gaseous CoCp(C2Me2)(CO), name: (2-butyne)(carbonyl)(cyclopentadienyl)cobalt / ωB97M-V//ωB97X-D3(BJ) / energy change on structural relaxation of the cation after vertical ionization -0.65 eV
gaseous Cu(nacnac)(CNMe), name: (N,N'-dimethyl-2,4-pentanediiminato)(methyl isocyanide)copper / ωB97M-V//ωB97X-D3(BJ) / energy change on structural relaxation of the cation after vertical ionization -0.11 eV
gaseous Mo(CO)5(SMe2), name: pentacarbonyl(dimethyl sulfide)molybdenum / ωB97M-V//ωB97X-D3(BJ) / energy change on structural relaxation of the cation after vertical ionization -0.31 eV / anion ΔE_relax (neutral geometry → loosely bound fragments) -0.56 eV
gaseous Fe(CO)3(PF3), name: tricarbonyl(trifluorophosphine)iron / ωB97M-V//ωB97X-D3(BJ) (remark: a ground state's spin is unsure) / energy change on structural relaxation of the cation after vertical ionization -0.97 eV / energy change of the anion on relaxation from the neutral geometry -0.67 eV
gaseous CoCp(thf), name: (cyclopentadienyl)(tetrahydrofuran)cobalt / ωB97M-V//ωB97X-D3(BJ) / energy change on structural relaxation of the cation after vertical ionization -0.13 eV
gaseous NiF(iPr-amd), name: (N,N'-diisopropylacetamidinato)fluoronickel / ωB97M-V//ωB97X-D3(BJ) (remark: a ground state's spin is unsure) / energy change on structural relaxation of the cation after vertical ionization -0.25 eV
gaseous Ti(NMe2)3(O2CH), name: tris(dimethylamido)(formato)titanium / ωB97M-V//ωB97X-D3(BJ) / energy change on structural relaxation of the cation after vertical ionization -0.87 eV
gaseous AsCl2(NiPr2), name: dichloro(diisopropylamino)arsine / ωB97M-V//ωB97X-D3(BJ) (remark: the ion is at best metastable) / energy change on structural relaxation of the cation after vertical ionization -0.51 eV